DFT results

HSE06 hybrid DFT gives B5N4As in Imm2 a formation energy of -0.55 eV per atom. r²SCAN+rVV10 gives NiAlO3 in R-3 a mean atomic volume of 8.7 Å³/atom. HSE06 hybrid DFT predicts that Pt4Sb in I4/m has a mean atomic volume of 16.3 Å³/atom. DFT-LDA predicts that CuAu-ordered GaAlAs2 in P-4m2 has a mean atomic volume of 22.4 Å³/atom.